Simulation summary

Crystal, Case, Method, Remark, Result
organosilicate glass (SiCOH) with one methyl group to each Si (modelled as Si22C22O33H66), one CO2 molecule, PBE0-D3(BJ) on r2SCAN+rVV10 geometries, "not checked against measurements; the glass is a bond-switching model; in some cells a lower path may be missing, or one of the path's saddles is unconfirmed, so the barrier may be too low, or the gas only turns or shifts at the saddle", "barrier to permeation (highest point of the easiest path through the glass, relative to the free gas, median over 5 cells) 0.10 eV; barrier to diffusion (highest point of the easiest path through the glass, relative to the lowest site, median over 5 cells) 0.44 eV"
hydrogenated amorphous carbon (a-C:H) with 36% H (modelled as C96H54), "one Ne atom, at one cell's bottleneck, in a ring of 27 C atoms, centred 1.46 Å from the nearest atom of the undisturbed glass, closest contact Ne to H 1.97 Å", r2SCAN on r2SCAN+rVV10 geometries, not checked against measurements; the glass is a bond-switching model, "barrier to permeation (highest point of the easiest path through the glass, relative to the free gas) 0.89 eV; barrier to diffusion (highest point of the easiest path through the glass, relative to the lowest site) 0.85 eV"
Si32C16O48H32 supercell representing OSG (SiCOH) with one CH2 bridge per three oxygen bridges, "one CO2 molecule, at one cell's bottleneck, in a ring of 9 Si, 1 C and 8 O atoms, centred 2.24 Å from the nearest atom of the undisturbed glass, closest contact O to H 2.08 Å", r2SCAN+rVV10, not checked against measurements; the glass is a bond-switching model; a lower path may be missing, "barrier to permeation (highest point of the easiest path through the glass, relative to the free gas) 0.83 eV; barrier to diffusion (highest point of the easiest path through the glass, relative to the lowest site) 1.31 eV; zero-point correction to the barrier to permeation 0.04 eV"
hydrogenated amorphous silicon nitride (SiN:H) with 20% H (modelled as Si44N62H26), "one NO molecule, at one cell's bottleneck, centred 1.8 Å from the nearest atom of the undisturbed glass, closest contact O to H 2.03 Å", rev-vdW-DF2 on r2SCAN+rVV10 geometries, "not checked against measurements; the glass is a bond-switching model; bonds of the glass change; the search can miss sites where the gas takes an electron or reacts; for the intact gas, which may also react with the glass; the gas reacts beyond the saddle", "barrier to permeation (highest point of the easiest path through the glass, relative to the free gas) 1.79 eV; barrier to diffusion (highest point of the easiest path through the glass, relative to the lowest site) 1.65 eV"
amorphous SiO2 (low density), "one He atom, at one cell's bottleneck, in a ring of 8 Si and 8 O atoms, centred 2.31 Å from the nearest atom of the undisturbed glass, closest contact He to O 2.44 Å", rev-vdW-DF2 on r2SCAN+rVV10 geometries, not checked against measurements; the glass is a bond-switching model, "barrier to permeation (highest point of the easiest path through the glass, relative to the free gas) 0.15 eV; barrier to diffusion (highest point of the easiest path through the glass, relative to the lowest site) 0.19 eV"
"H-containing amorphous SiOCN (11 at.% H, simulated as Si40O40N18C10H14)", "one Xe atom, at one cell's bottleneck, in a ring of 11 Si, 2 C, 2 N and 7 O atoms, centred 2.32 Å from the nearest atom of the undisturbed glass, closest contact Xe to H 2.56 Å", PBE0-D3(BJ) on r2SCAN+rVV10 geometries, not checked against measurements; the glass is a bond-switching model, "barrier to permeation (highest point of the easiest path through the glass, relative to the free gas) 0.92 eV; barrier to diffusion (highest point of the easiest path through the glass, relative to the lowest site) 1.38 eV"
Si4O5N2 (amorphous), "one H2O molecule, at one cell's bottleneck, in a ring of 9 Si, 2 N and 7 O atoms, centred 2.12 Å from the nearest atom of the undisturbed glass, closest contact O to Si 2.03 Å", rev-vdW-DF2 on r2SCAN+rVV10 geometries, "not checked against measurements; a learned potential made the glass; for the intact gas, which may also react with the glass; a lower path may be missing; the top is approximate, as no saddle converged", "barrier to permeation (highest point of the easiest path through the glass, relative to the free gas) 0.12 eV; barrier to diffusion (highest point of the easiest path through the glass, relative to the lowest site) 1.13 eV"
Ta2O5 (amorphous), "one Ar atom, at one cell's bottleneck, in a ring of 5 Ta and 5 O atoms, centred 1.9 Å from the nearest atom of the undisturbed glass, closest contact Ar to O 2.65 Å", r2SCAN+rVV10, not checked against measurements; a learned potential made the glass, "barrier to permeation (highest point of the easiest path through the glass, relative to the free gas) 1.49 eV; barrier to diffusion (highest point of the easiest path through the glass, relative to the lowest site) 1.52 eV; zero-point correction to the barrier to permeation 0.03 eV"
porous methylated silica glass (SiCOH) containing two CH3 groups per three Si (modeled by Si27C18O45H54), "one HF molecule, at one cell's bottleneck, centred 2.56 Å from the nearest atom of the undisturbed glass, closest contact H to H 1.92 Å", r2SCAN+rVV10, not checked against measurements; the glass is a bond-switching model; a lower path may be missing, "barrier to permeation (highest point of the easiest path through the glass, relative to the free gas) -0.19 eV; barrier to diffusion (highest point of the easiest path through the glass, relative to the lowest site) 0.36 eV; zero-point correction to the barrier to permeation 0.03 eV"
amorphous carbon-doped silicon oxide (SiCOH) with a methyl/Si molar ratio of one third (represented by Si30C10O55H30), "one CH4 molecule, at one cell's bottleneck, centred 1.16 Å from the nearest atom of the undisturbed glass, closest contact H to H 2.15 Å", r2SCAN+rVV10, not checked against measurements; the glass is a bond-switching model, "barrier to permeation (highest point of the easiest path through the glass, relative to the free gas) 0.66 eV; barrier to diffusion (highest point of the easiest path through the glass, relative to the lowest site) 0.95 eV; zero-point correction to the barrier to permeation 0.08 eV"
BPSG oxide with atomic ratios B/Si = 3/14 and P/Si = 2/14 (simulation cell Si28B6P4O75), "one Ne atom, at one cell's bottleneck, in a ring of 5 Si, 3 B, 1 P and 9 O atoms, centred 1.92 Å from the nearest atom of the undisturbed glass, closest contact Ne to B 2.30 Å", r2SCAN+rVV10, "not checked against measurements; the glass is a bond-switching model; the top is approximate, as no saddle converged", "barrier to permeation (highest point of the easiest path through the glass, relative to the free gas) 0.52 eV; barrier to diffusion (highest point of the easiest path through the glass, relative to the lowest site) 0.70 eV; zero-point correction to the barrier to permeation 0.03 eV"
B-doped silica glass with B/Si = 4/15 (simulated as Si30B8O72), one H2 molecule, PBE0-D3(BJ) on r2SCAN+rVV10 geometries, "not checked against measurements; the glass is a bond-switching model; in some cells one of the path's saddles is unconfirmed, so the barrier may be too low", "barrier to permeation (highest point of the easiest path through the glass, relative to the free gas, median over 5 cells) 0.34 eV; barrier to diffusion (highest point of the easiest path through the glass, relative to the lowest site, median over 5 cells) 0.49 eV"
a-Si:H supercell of composition H12Si108 (hydrogen atomic fraction 10%), one HCl molecule, PBE0-D3(BJ) on r2SCAN+rVV10 geometries, "not checked against measurements; a learned potential made the glass; for the intact gas, which may also react with the glass; may be too low, as a cell with no path isn't counted", "barrier to permeation (highest point of the easiest path through the glass, relative to the free gas, median over 2 cells) 2.13 eV; barrier to diffusion (highest point of the easiest path through the glass, relative to the lowest site, median over 2 cells) 2.07 eV"
Si2N2O (amorphous), one N2 molecule, PBE0-D3(BJ) on r2SCAN+rVV10 geometries, "not checked against measurements; a learned potential made the glass; for the intact gas, which may also react with the glass", "barrier to permeation (highest point of the easiest path through the glass, relative to the free gas, median over 5 cells) 4.44 eV; barrier to diffusion (highest point of the easiest path through the glass, relative to the lowest site, median over 5 cells) 3.86 eV"
amorphous SiO2 with one OH group per six Si atoms (Si36O75H6 model), "one Ne atom, at one cell's bottleneck, in a ring of 12 Si and 12 O atoms, centred 2.45 Å from the nearest atom of the undisturbed glass, closest contact Ne to O 2.58 Å", PBE0-D3(BJ) on r2SCAN+rVV10 geometries, not checked against measurements; the glass is a bond-switching model, "barrier to permeation (highest point of the easiest path through the glass, relative to the free gas) 0.13 eV; barrier to diffusion (highest point of the easiest path through the glass, relative to the lowest site) 0.24 eV"
a-SiC:H with 42 at.% H (modeled as Si40C44H60), "one Ar atom, at one cell's bottleneck, centred 1.51 Å from the nearest atom of the undisturbed glass, closest contact Ar to H 2.16 Å", rev-vdW-DF2 on r2SCAN+rVV10 geometries, not checked against measurements; the glass is a bond-switching model, "barrier to permeation (highest point of the easiest path through the glass, relative to the free gas) 1.30 eV; barrier to diffusion (highest point of the easiest path through the glass, relative to the lowest site) 1.39 eV"
"H-containing amorphous SiBCN (8 at.% H, simulated as Si28B24N54C8H10)", "one CO2 molecule, at one cell's bottleneck, in a ring of 5 Si, 4 B, 1 C and 8 N atoms, centred 1.32 Å from the nearest atom of the undisturbed glass, closest contact O to H 2.04 Å", r2SCAN+rVV10, "not checked against measurements; the glass is a bond-switching model; for the intact gas, which may also react with the glass", "barrier to permeation (highest point of the easiest path through the glass, relative to the free gas) 0.73 eV; barrier to diffusion (highest point of the easiest path through the glass, relative to the lowest site) 1.29 eV; zero-point correction to the barrier to permeation 0.03 eV"
HfO2 (amorphous), "one H2 molecule, at one cell's bottleneck, centred 1.46 Å from the nearest atom of the undisturbed glass, closest contact H to O 1.70 Å", PBE0-D3(BJ) on r2SCAN+rVV10 geometries, "not checked against measurements; a learned potential made the glass; bonds of the glass change; for the intact gas, which may also react with the glass; the gas reacts beyond the saddle; a lower path may be missing", "barrier to permeation (highest point of the easiest path through the glass, relative to the free gas) 2.34 eV; barrier to diffusion (highest point of the easiest path through the glass, relative to the lowest site) 1.98 eV"
"P-doped silica glass (PSG, atomic P/Si = 1/8, Si32P4O74 supercell)", "one triplet O2 molecule, at one cell's bottleneck, in a ring of 9 Si, 1 P and 10 O atoms, centred 2.06 Å from the nearest atom of the undisturbed glass, closest contact O to O 2.51 Å", PBE0-D3(BJ) on r2SCAN+rVV10 geometries, not checked against measurements; the glass is a bond-switching model; the search can miss sites where the gas takes an electron or reacts, "barrier to permeation (highest point of the easiest path through the glass, relative to the free gas) 0.72 eV; barrier to diffusion (highest point of the easiest path through the glass, relative to the lowest site) 0.85 eV"
hydrogenated amorphous silicon carbonitride (SiCN:H) with 39% H (modelled as Si36N22C28H54), "one Ne atom, at one cell's bottleneck, in a ring of 12 Si, 5 C and 7 N atoms, centred 1.75 Å from the nearest atom of the undisturbed glass, closest contact Ne to H 2.01 Å", rev-vdW-DF2 on r2SCAN+rVV10 geometries, not checked against measurements; the glass is a bond-switching model, "barrier to permeation (highest point of the easiest path through the glass, relative to the free gas) 0.82 eV; barrier to diffusion (highest point of the easiest path through the glass, relative to the lowest site) 0.93 eV"
amorphous SiCN:H with a hydrogen content of 21 at.% (simulation cell Si46N32C26H28), "one H2 molecule, at one cell's bottleneck, in a ring of 11 Si, 5 C and 6 N atoms, centred 1.87 Å from the nearest atom of the undisturbed glass, closest contact H to H 1.88 Å", r2SCAN+rVV10, "not checked against measurements; the glass is a bond-switching model; for the intact gas, which may also react with the glass", "barrier to permeation (highest point of the easiest path through the glass, relative to the free gas) 0.23 eV; barrier to diffusion (highest point of the easiest path through the glass, relative to the lowest site) 0.39 eV; zero-point correction to the barrier to permeation 0.11 eV"
Al2O3 (amorphous), "one Kr atom, at one cell's bottleneck, in a ring of 5 Al and 5 O atoms, centred 1.56 Å from the nearest atom of the undisturbed glass, closest contact Kr to O 2.46 Å", r2SCAN on r2SCAN+rVV10 geometries, "not checked against measurements; a learned potential made the glass; bonds of the glass change; one of the path's saddles is unconfirmed, so the barrier may be too low; a lower path may be missing; the top is approximate, as no saddle converged", "barrier to permeation (highest point of the easiest path through the glass, relative to the free gas) 6.81 eV; barrier to diffusion (highest point of the easiest path through the glass, relative to the lowest site) 5.18 eV"
"SiOₓ (amorphous, x = 1.75, cell formula Si40O70)", "one H2O molecule, at one cell's bottleneck, in a ring of 7 Si and 6 O atoms, centred 1.98 Å from the nearest atom of the undisturbed glass, closest contact H to O 1.80 Å", r2SCAN on r2SCAN+rVV10 geometries, not checked against measurements; the glass is a bond-switching model, "barrier to permeation (highest point of the easiest path through the glass, relative to the free gas) 0.54 eV; barrier to diffusion (highest point of the easiest path through the glass, relative to the lowest site) 0.95 eV"